Calculated properties

mBJ predicts that monoclinic indium aluminum antimonide InAl5Sb6 [Pm] (+1% biaxial strain in the (001) plane) has a mh* (harmonic average over directions) of 0.227 m0. DFT-HSE06 predicts that rhombohedral PbB2SnO6 [R-3] has a volume per atom of 12.2 Å^3/atom. DFT-r2SCAN predicts that monoclinic W-Mo-Co-Ni compound W2MoCo2Ni7 [C2/m] (-3% biaxial strain in the (010) plane) has a cell length a of 8.555 Å, a b lattice parameter of 5.161 Å, a cell length c of 6.745 Å, a crystallographic density Dx of 12.21 g/cm^3, a mean nearest-neighbour (NN) spacing of 2.440 Å and a shortest W–neighbor distance in the first coordination shell of 2.421 Å. DFT-HSE06 gives monoclinic magnesium vanadium fluoride MgVF6 [C2/m] (-1% biaxial strain in the (100) plane) a largest local magnetic moment (spin contribution) of 0.822 μ_B, an E(ε) − E(0) of 0.779 meV/atom and a mean in-plane stress (negative in compression) of -0.682 GPa. DFT-PBEsol gives tetragonal Sc-Cu-Ga compound Sc2Cu2Ga [P4/mbm] (-1.2% uniaxial strain along [110]) a uniaxial stress (tension positive) of -1.348 GPa. DFT-PBEsol predicts that monoclinic Cu-Au compound CuAu5 [P2/m] has a formation enthalpy of -0.01 eV/atom. DFT-r2SCAN predicts that cubic NbBaO3 (at 2 GPa) has a N(E) within ~0.2 eV of EF of 0.249 states/eV per atom, a Voigt–Reuss–Hill shear modulus of 103.6 GPa, a polycrystalline Young's modulus (Hill) of 263.8 GPa, a C11 of 365.6 GPa, a C12 of 108.1 GPa and a C44 of 89.49 GPa. M06-HF predicts that trigonal B6PAs3Sb2 [P3m1] has a computed bandgap of 4.95 eV.